DFT results

An O atom (bonded to 1 In, 1 Ga and 2 Zn; 3.83 Å from the defect) at an O vacancy holding one H (charge -1; as H on metal; the missing O was bonded to 2 In, 1 Ga and 1 Zn; nearest metals In at 1.3 Å, In at 2.1 Å, Ga at 2.3 Å, Zn at 2.7 Å and Ga at 3.4 Å) in a-InGaZnO4 (cooling rate 3 K/ps) was studied in r²SCAN (remark: such values missed their lab check; a learned potential made the glass; metals trap two of the electrons, and in HSE06 such forms are almost never as stable as charge +1), where its C_Q (e²qQ/h) of ¹⁷O equals -2.63 MHz and its EFG tensor asymmetry equals 0.24.
Within HSE06 on r2SCAN geometries, an O atom (bonded to 3 In; 3.02 Å from the defect) at an O vacancy (charge +2; the missing O was bonded to 2 In and 2 Zn; nearest metals Zn at 2.3 Å, In at 2.6 Å, Zn at 2.8 Å, In at 2.8 Å and Ga at 3.1 Å) in amorphous In-Ga-Zn oxide (In:Ga:Zn = 5:1:3) (remark: such values missed their lab check; a learned potential made the glass; includes a lasting rearrangement of the glass) is found to have a C_Q (e²qQ/h) of ¹⁷O of 4.52 MHz.